First-principles data

When Cs3Na3As2 (R-3m) is calculated with SevenNet-l3i5 (machine-learned potential), the second-order elastic constant C44 is 6.45 GPa, the ν_VRH is 0.307, the polycrystalline longitudinal sound velocity is 2.525 km s⁻¹, the isotropic aggregate VS is 1.331 km s⁻¹ and the θD from the mean sound velocity is 128.1 K.

We ran SevenNet-0 (machine-learned potential) on Sc4PtNi2Au (R-3m, rhombohedral) and found that its second-order elastic constant C44 is 11.49 GPa, its ν_VRH is 0.445, its polycrystalline longitudinal sound velocity is 4.049 km s⁻¹, its isotropic aggregate VS is 1.278 km s⁻¹ and its θD from the mean sound velocity is 166.8 K.

When Ru7CuAl6 (P4/mmm, tetragonal) is calculated with PET-OMat-S (machine-learned potential), the second-order elastic constant C44 is 127.0 GPa and the ν_VRH is 0.299.

We ran PET-OMat-S (machine-learned potential) on MgY2Rh3 (P-3m1, trigonal) and found that its second-order elastic constant C44 is 38.32 GPa, its ν_VRH is 0.333, its polycrystalline longitudinal sound velocity is 4.583 km s⁻¹, its isotropic aggregate VS is 2.293 km s⁻¹ and its θD from the mean sound velocity is 289.1 K.

When Zr2TaSi2 (P4/mbm, tetragonal) is calculated with DFT (PBEsol), the second-order elastic constant C44 is 134.8 GPa and the ν_VRH is 0.222.

When CoPtCu4 (P-3m1, trigonal) is calculated with EAM (force field), the second-order elastic constant C44 is 40.32 GPa, the ν_VRH is 0.349, the polycrystalline longitudinal sound velocity is 4.123 km s⁻¹, the isotropic aggregate VS is 1.987 km s⁻¹ and the θD from the mean sound velocity is 289.9 K.

We ran PET-OMat-S (machine-learned potential) on Y5Bi4S (I4/m) and found that its second-order elastic constant C44 is 20.01 GPa, its ν_VRH is 0.267, its polycrystalline longitudinal sound velocity is 3.659 km s⁻¹, its isotropic aggregate VS is 2.062 km s⁻¹ and its θD from the mean sound velocity is 220.6 K.

When In2Ga2PSb3 (P3m1, trigonal) is calculated with PET-OMat-S (machine-learned potential), the second-order elastic constant C44 is 20.22 GPa, the ν_VRH is 0.272, the HV (empirical estimate) is 3.518 GPa, the polycrystalline longitudinal sound velocity is 3.792 km s⁻¹, the isotropic aggregate VS is 2.122 km s⁻¹ and the θD from the mean sound velocity is 224.6 K.

We ran PET-OMat-S (machine-learned potential) on Ag2PbMnCl6 (R-3, rhombohedral) and found that its second-order elastic constant C44 is 6.04 GPa, its ν_VRH is 0.417, its polycrystalline longitudinal sound velocity is 2.973 km s⁻¹, its isotropic aggregate VS is 1.121 km s⁻¹ and its θD from the mean sound velocity is 126.7 K.

We ran PET-OMat-S (machine-learned potential) on TaWCo4 (P6_3mc, hexagonal) and found that its second-order elastic constant C44 is 76.81 GPa, its ν_VRH is 0.306, its polycrystalline longitudinal sound velocity is 5.174 km s⁻¹, its isotropic aggregate VS is 2.735 km s⁻¹ and its θD from the mean sound velocity is 394.0 K.

When ScRu4Sn3 (I4/mmm, tetragonal) is calculated with PET-OMat-S (machine-learned potential), the second-order elastic constant C44 is 75.18 GPa, the ν_VRH is 0.287, the polycrystalline longitudinal sound velocity is 5.346 km s⁻¹, the isotropic aggregate VS is 2.923 km s⁻¹ and the θD from the mean sound velocity is 380.1 K.

When ZrTiSn (I4/mmm) is calculated with PET-OMat-S (machine-learned potential), the second-order elastic constant C44 is 58.76 GPa and the ν_VRH is 0.293.

When LaTa2Ir2 (I4/mmm, tetragonal) is calculated with PET-OMat-S (machine-learned potential), the second-order elastic constant C44 is 45.60 GPa and the ν_VRH is 0.332.

When Fe6SiSn2 (P-62m, hexagonal) is calculated with PET-OMat-S (machine-learned potential), the second-order elastic constant C44 is 34.97 GPa, the maximum zone-centre phonon frequency ω_max of the modelled cell is 413.1 cm⁻¹, the ν_VRH is 0.383, the polycrystalline longitudinal sound velocity is 4.355 km s⁻¹, the isotropic aggregate VS is 1.894 km s⁻¹ and the θD from the mean sound velocity is 263.2 K.

We ran PET-OMAD-S (machine-learned potential) on Pd2Au2Zn (Fmmm, orthorhombic) and found that its second-order elastic constant C44 is 68.24 GPa, its ν_VRH is 0.379, its polycrystalline longitudinal sound velocity is 3.910 km s⁻¹, its isotropic aggregate VS is 1.728 km s⁻¹ and its θD from the mean sound velocity is 234.7 K.

When TaNb2Co9 (R-3m, rhombohedral) is calculated with MACE-MPA-0 (machine-learned potential), the second-order elastic constant C44 is 83.34 GPa, the ν_VRH is 0.315, the polycrystalline longitudinal sound velocity is 5.972 km s⁻¹, the isotropic aggregate VS is 3.102 km s⁻¹ and the θD from the mean sound velocity is 448.9 K.

We ran PET-OMAD-S (machine-learned potential) on BaGa4Al3 (P4/mmm) and found that its second-order elastic constant C44 is 34.33 GPa and its ν_VRH is 0.288.

When Nb2VC2 (P4/mbm, tetragonal) is calculated with PET-MAD-S 1.6 (machine-learned potential), the second-order elastic constant C44 is 102.3 GPa, the maximum zone-centre phonon frequency ω_max of the modelled cell is 585.7 cm⁻¹, the energy relative to the composition-weighted average of Nb3C2 and V3C2 in their P4/mbm forms is -44.44 meV per atom, the ν_VRH is 0.270, the polycrystalline longitudinal sound velocity is 7.326 km s⁻¹ and the isotropic aggregate VS is 4.114 km s⁻¹.

We ran PET-OMat-S (machine-learned potential) on BaIrRhCu (R3m) and found that its second-order elastic constant C44 is 9.25 GPa and its ν_VRH is 0.338.

We ran PET-OMat-S (machine-learned potential) on RbAlPH (P6_3mc, hexagonal) and found that its second-order elastic constant C44 is 20.76 GPa, its ν_VRH is 0.229, its polycrystalline longitudinal sound velocity is 4.949 km s⁻¹, its isotropic aggregate VS is 2.935 km s⁻¹ and its θD from the mean sound velocity is 344.6 K.

When FeCo5Pd (R3m, rhombohedral) is calculated with EAM (force field), the second-order elastic constant C44 is 50.47 GPa, the ν_VRH is 0.353, the polycrystalline longitudinal sound velocity is 5.129 km s⁻¹, the isotropic aggregate VS is 2.443 km s⁻¹ and the θD from the mean sound velocity is 358.7 K.

When NbRuN (P4/nmm, tetragonal) is calculated with PET-OMat-S (machine-learned potential), the second-order elastic constant C44 is 131.7 GPa, the ν_VRH is 0.269, the polycrystalline longitudinal sound velocity is 7.095 km s⁻¹, the isotropic aggregate VS is 3.986 km s⁻¹ and the θD from the mean sound velocity is 572.5 K.

When Cr5Ir4 (I4/mmm, tetragonal) is calculated with MACE-MPA-0 (machine-learned potential), the second-order elastic constant C44 is 145.8 GPa, the maximum zone-centre phonon frequency ω_max of the modelled cell is 196.0 cm⁻¹, the ν_VRH is 0.242, the polycrystalline longitudinal sound velocity is 5.013 km s⁻¹, the isotropic aggregate VS is 2.924 km s⁻¹ and the θD from the mean sound velocity is 408.6 K.

We ran DFT-LDA on Ge3Te4 (R-3m) and found that its second-order elastic constant C44 is 11.08 GPa and its ν_VRH is 0.360.